DFT results

Formula	Space group	Theory	Result
cesium hexabromotellurate	P-3m1	r2SCAN	dn_avg/dP 100.45 10⁻³ per GPa; largest longitudinal-mode acousto-optic figure of merit 284.75 10⁻¹⁵ s³/kg; largest Brillouin scattering figure of merit n⁷p²/ρv 1435.7 10⁻⁹ m² s/kg
RbLiPdAs2	Cmcm	r2SCAN	static k value 25